With HSE06 + transition-state theory with a kT/h prefactor, we obtain for an O_3≡Si• defect near the interface of SiO$_2$ on the polar faces of 4H-SiC (4.6 Å into the amorphous SiO2 from interface 1, the Si face, (0001), of 4H-SiC against SiO2, total charge 0, reaction: Si• + H2O → Si-OH + H) (remark: one path at one site in one model; a higher saddle may be missing; not checked against measurements) a log10 of the zero-point-corrected forward rate per second (at 125 °C) of 4.6, a log10 of the zero-point-corrected forward rate per second (at 400 °C) of 8.3, a log10 of the zero-point-corrected reverse rate per second (at 125 °C) of -4.6 and a log10 of the zero-point-corrected reverse rate per second (at 400 °C) of 2.8.
With HSE06 + transition-state theory with a kT/h prefactor, we obtain for a silicon dangling bond with three oxygen back bonds near the interface between SiO$_2$ and Si(001) (model 2) (2.6 Å into the amorphous SiO2 from interface 1, total charge 0, reaction: Si• + H2 → Si-H + H) (remark: one path at one site in one model; the reactants have a lower arrangement; this method missed its lab check) a log10 of the zero-point-corrected forward rate per second (at 125 °C) of 9.3 and a log10 of the zero-point-corrected forward rate per second (at 400 °C) of 11.0.
With r2SCAN + transition-state theory with a kT/h prefactor, we obtain for a Si dangling bond (backed by two Si and one Ge, a model of the Pb1 centre) near the interface of SiO$_2$/Si$_{0.75}$Ge$_{0.25}$(001) interface with the Si$_{0.75}$Ge$_{0.25}$ strained to Si (1.0 Å into the Si0.75Ge0.25 from interface 1, total charge 0, reaction: Si-H + HF → Si-F + H2) (remark: one path at one site in one model; the reactants have a lower arrangement; not checked against measurements) a log10 of the zero-point-corrected forward rate per second (at 125 °C) of -4.9 and a log10 of the zero-point-corrected forward rate per second (at 400 °C) of 2.6.